DFT results

Compound & Symmetry & System & Method & Remark & Result \\
\hline
wurtzite AlN & P63mc & Se on N's site, net spin 0 μB at charge +1 and 1 μB at charge 0 & r2SCAN & from an extrapolated curve; such values missed their lab check & reorganisation energy λ for q = 0, starting at the q = +1 equilibrium geometry 1.21 eV; dimensionless Huang–Rhys coupling constant S for the defect relaxing in charge state 0 from its charge +1 geometry 22 \\
underdense amorphous InGaZnO4 of density 4.75 g/cm³ & - & O atom (bonded to 2 In and 1 Ga; 3.99 Å from the defect) at interstitial H (charge +1; as a hydroxyl; nearest metals Ga at 2.4 Å, Zn at 2.6 Å, In at 2.7 Å, Ga at 3.2 Å and Zn at 3.3 Å) & r2SCAN & not checked against measurements; a learned potential made the glass; includes a lasting rearrangement of the glass; without the cell's charged background, about 0.2 eV higher per unit of positive charge; with the core hole its sign may differ & initial-state O 1s core-level shift (CLS) from the mean O binding energy in the defect-free film -0.06 eV; initial-state ΔBE(O 1s) vs. the same atom without the defect 0.31 eV \\